crystal  system  theory  remark  result
β-Si$_3$N$_4$(0001) with 6.0 OH/nm² and 6.0 NH/nm²  reaction O-H* + MoCp2H2 → O-MoH2(C5H5)* + CpH (MoCp2H2 = bis(cyclopentadienyl)dihydridomolybdenum), 1.50 nm² cell, gas at 10 Pa  transition-state theory on r2SCAN+rVV10  this method missed its lab check on sticking probabilities; the slab has a lower form  log10 of the prefactor of the reaction from the adsorbed state in s⁻¹ at 250 °C 12.1; log10 of the first-order rate constant for reaction of the adsorbed species, in s⁻¹, at 250 °C -3.2
antiparallel-stacked SnS$_2$ bilayer (interlayer sliding, AbC AcB → AbC BaC)  at -4% biaxial strain, sites lettered from the bottom, anions in capitals  optB86b-vdW  not checked against measurements; sensitive to the choice of valence shells  shear domain-wall energy per unit length in the FK model 0.730 eV/nm; tensile domain wall energy (Frenkel-Kontorova model) 1.226 eV/nm; FK-model width of a tensile domain boundary 6.91 nm